First-principles data

Task: estimate the SOGGA result for Na<sub>2</sub>Hf<sub>2</sub>O<sub>5</sub> (C2/m) (uniaxial strain ε = +0.75% along [100]).
Answer: calculated smallest direct gap 3.497 eV

Q: What does r²SCANh give for CaAgN (P42/mmc)?
A: The calculated smallest direct gap is 1.158 eV.

Task: estimate the LDA result for SnGeSi2O8 (Cmmm).
Answer: calculated smallest direct gap 2.890 eV

Q: What does optB88-vdW give for ScInSe<sub>2</sub> (P6<sub>3</sub>/mmc) ((0001) plane strained biaxially by +2%)?
A: The calculated smallest direct gap is 0.790 eV.

Task: estimate the HSE result for In<sub>3</sub>AlNP<sub>3</sub> (Cm).
Answer: calculated smallest direct gap 0.178 eV

Task: estimate the r²SCAN+D3(BJ) result for LiTaF<sub>6</sub> (lithium hexafluorotantalate) (C2/m).
Answer: calculated smallest direct gap 6.989 eV

Task: estimate the HISS result for LiC<sub>2</sub>O<sub>2</sub> (C2/m) ((010) plane strained biaxially by -1%).
Answer: calculated smallest direct gap 4.787 eV, energy relative to the unstrained cell 0.716 meV/atom and mean in-plane stress, positive in tension -1.044 GPa

Q: What does HSE give for RbLiCdO<sub>2</sub> (C2/m) ((001) plane strained biaxially by +2%)?
A: The calculated smallest direct gap is 2.622 eV.